orthorhombic As3BaSr [Cmmm] by r²SCAN+rVV10 -> Re(ε) at 633 nm 4.4, imaginary permittivity ε″ at 633 nm 3.9
trigonal BiPt2Te3 [P-3m1] by r²SCAN+rVV10 -> mean Bader effective charge Q_B of Bi 0.57 e, mean Bader effective charge Q_B of Pt -0.56 e, mean Bader effective charge Q_B of Te 0.18 e
Bi2ZnO4 [C2/m] by r²SCAN -> mean Bader effective charge Q_B of Bi 1.84 e, mean Bader effective charge Q_B of Zn 1.34 e, mean Bader effective charge Q_B of O -1.25 e
trigonal CGa4N3Ti8 [P-3m1] by r²SCAN -> intensity reflection coefficient at 450 nm 50 %, intensity reflection coefficient at 550 nm 56 %, intensity reflection coefficient at 633 nm 51 %, intensity reflection coefficient at 650 nm 51 %
Ti2NiCu3 [Fddd] by r²SCAN -> V_zz at the Ti nucleus 1.97 ×10²¹ V/m², titanium electric field gradient (EFG) asymmetry parameter 0.13, abs(C_Q) for Ti 11.8 MHz, highest pure quadrupole resonance frequency of titanium 2.52 MHz, V_zz at the Ni nucleus 0.87 ×10²¹ V/m², nickel electric field gradient (EFG) asymmetry parameter 0.49
hexagonal Mn3SiW2 [P63/mmc] by r²SCAN -> logarithmic volume derivative of the magnetic moment 2.03, bulk modulus under hydrostatic loading 252 GPa
Sn4AsSeS2 [P2/m] by r²SCAN+rVV10 -> plasma frequency 4.34 eV, root mean square (RMS) electron velocity on the Fermi surface 7.58 ×10⁵ m/s, bulk resistivity × electron mean free path 21.0 ×10⁻¹⁶ Ω m², lowest free-carrier plasma energy 3.97 eV, ħω_p (max) 4.55 eV, best-axis ρλ 18.9 ×10⁻¹⁶ Ω m²
TiTa4Mo [C2/m] by r²SCAN -> hyperbolic bandwidth 0.00 eV, average interband dielectric loss factor ε″ over the 800–2500 nm band 34